Calculations on the (100) surface of LaAlO3 (space group I4/mcm) (10.8 Å film) with PW91 (remark: doubtful: it includes the strain energy of another functional's geometry) yield a surface formation energy of 1.19 J m-2.